Q: What does SCAN give for HfAg2In (space group Fm-3m)?
A: The enthalpy of formation is -0.08 eV atom⁻¹.

Q: What does LDA give for YSc3GaN5 (space group R3m) (remark: doubtful: it includes the strain energy of another functional's geometry)?
A: The enthalpy of formation is -1.82 eV atom⁻¹.

Task: estimate the SOGGA result for NbCuCo4 (space group F-43m).
Answer: enthalpy of formation -0.07 eV atom⁻¹

Task: estimate the r²SCAN result for GeSi6C7 (space group R3m).
Answer: enthalpy of formation -0.25 eV atom⁻¹

Task: estimate the PBEsol result for Nb4MoWC2N4 (space group Cm).
Answer: enthalpy of formation -0.79 eV atom⁻¹

Q: What does rMS-RPBEl give for AlB2-type yttrium diboride (space group P6/mmm)?
A: The enthalpy of formation is -0.59 eV atom⁻¹.

Q: What does HSE06 give for half-Heusler VCoSn (space group F-43m)?
A: The enthalpy of formation is 0.00 eV atom⁻¹.

Q: What does PBEsol give for cadmium hafnate (space group Cmcm)?
A: The enthalpy of formation is -2.44 eV atom⁻¹.

Q: What does rSCAN give for Mg2PtAg (space group Fm-3m) (remark: doubtful: it includes the strain energy of another functional's geometry)?
A: The enthalpy of formation is -0.58 eV atom⁻¹.

Q: What does PBEsol give for Zn5SnSi (space group P4/mmm)?
A: The enthalpy of formation is 0.16 eV atom⁻¹.

Q: What does HSE06 give for Ba2MnH7 (space group Cm)?
A: The enthalpy of formation is -0.32 eV atom⁻¹.

Q: What does vdW-DF3-opt2 give for BaAg2Al (space group R-3m)?
A: The enthalpy of formation is -0.26 eV atom⁻¹.

Q: What does AM05 give for ScNi2Si (space group P63/mmc)?
A: The enthalpy of formation is -0.78 eV atom⁻¹.

Q: What does SevenNet-l3i5 (machine-learned potential) give for LaTiRh2Zn (space group I-4m2)?
A: The enthalpy of formation is -0.70 eV atom⁻¹.

Task: estimate the mBEEF result for ZrIrAuAl (space group F-43m).
Answer: enthalpy of formation -0.75 eV atom⁻¹

Task: estimate the SevenNet-0 (machine-learned potential) result for Ba2TiTaO6 (space group Fm-3m).
Answer: enthalpy of formation -3.07 eV atom⁻¹

Task: estimate the HSE06 result for Ta3Te (space group Pm-3n) (remark: doubtful: it includes the strain energy of another functional's geometry).
Answer: enthalpy of formation -0.04 eV atom⁻¹

Task: estimate the LDA result for ScAgTe2 (space group P-3m1).
Answer: enthalpy of formation -0.79 eV atom⁻¹

Q: What does r²SCAN+rVV10 give for Cd3Zn4Se7 (space group R3)?
A: The enthalpy of formation is -0.77 eV atom⁻¹.

Task: estimate the r²SCAN result for Sc3Ru2Tl (space group P4/mmm).
Answer: enthalpy of formation -0.59 eV atom⁻¹

Task: estimate the vdW-DF-C09 result for BaZn2AgGe (space group I4mm) (remark: doubtful: it includes the strain energy of another functional's geometry).
Answer: enthalpy of formation -0.32 eV atom⁻¹

Task: estimate the AM05 result for In5As3Sb2 (space group R3m) (remark: doubtful: it includes the strain energy of another functional's geometry).
Answer: enthalpy of formation -0.14 eV atom⁻¹

Q: What does PBEsol give for MgScCu (space group Cmcm)?
A: The enthalpy of formation is -0.16 eV atom⁻¹.

Q: What does r²SCAN+D3(BJ)-ATM give for CdGa4As4Te (space group R3m)?
A: The enthalpy of formation is -0.40 eV atom⁻¹.

Q: What does MACE-MPA-0 (machine-learned potential) give for Cu2CdSiS3Se (space group Cm)?
A: The enthalpy of formation is -0.48 eV atom⁻¹.

Q: What does r²SCAN give for Ru2Ga3 (space group I4/mmm)?
A: The enthalpy of formation is -0.35 eV atom⁻¹.

Q: What does BEEF-vdW give for Ba2N2Br (space group C2/c)?
A: The enthalpy of formation is -1.23 eV atom⁻¹.

Q: What does PBEsol+D3(BJ) give for Be2CuGaSe4 (space group I-42m)?
A: The enthalpy of formation is -0.56 eV atom⁻¹.

Q: What does MACE-MPA-0+D3(BJ) (machine-learned potential) give for K2GaInO4 (space group P2/m)?
A: The enthalpy of formation is -1.86 eV atom⁻¹.

Task: estimate the PBEsol result for Ba4MgTe5 (space group I4/mmm).
Answer: enthalpy of formation -1.51 eV atom⁻¹

Task: estimate the WC result for BaAuGe3 (space group I4mm).
Answer: enthalpy of formation -0.53 eV atom⁻¹

Task: estimate the PET-MAD-S 1.6 (machine-learned potential) result for MoSiSb (space group P4/nmm).
Answer: enthalpy of formation -0.14 eV atom⁻¹